| crystal | system | functional | remark | activation energy from the adsorbed state [eV] | transition-state energy relative to the separated reactants [eV] | transition-state energy relative to the adsorbed products [eV] | overall activation energy (maximum energy increase from any state to any later state, including desorption) [eV] |
|---|---|---|---|---|---|---|---|
| α-cristobalite SiO2(101) with 4.9 single silanols per nm² | reaction O-Si(SiCl3)Cl2* + OH → O-Si(SiCl3)Cl(OH)* + Cl (ligand's substitution by a radical; following O-H* + Si2Cl6 → O-Si(SiCl3)Cl2* + HCl; the grafted Si is bonded to one O of the surface; SiCl3 = trichlorosilyl), 1.63 nm² cell | HSE06-D3(BJ)//r2SCAN+rVV10 with a CCSD(T) cluster correction | not checked against measurements; a barrierless path may exist | 0.11 | 0.09 | 1.03 | 0.11 |